hexagonal GaN, Ga-site Au, charge -2 by PBEsol (remark: from a small supercell, whose images affect the defect strongly) => interatomic separation r(Au-N) for the 2 N atoms closest to Au 2.14 Å, 3rd to 4th shortest Au–N interatomic distance 2.35 Å